Simulation summary

rhombohedral LaPuBr$_{6}$ in R-3, No. 148
functional: r²SCAN+rVV10
ΔE$_{hull}$: 92 meV per atom
cohesive energy of the solid: 4.13 eV per atom
theoretical density: 5.06 g/cm3
E$_{form}$ (SOC): -2.011 eV per atom

tetragonal Ti$_{2}$AuSn in I4/mmm, No. 139
functional: r2SCAN meta-GGA
modulus of elasticity in shear: 69.6 GPa
Young's modulus: 177 GPa
negative ratio of transverse to axial strain: 0.27
theoretical density: 9.51 g/cm3
bulk modulus B: 130 GPa
A^U: 0.48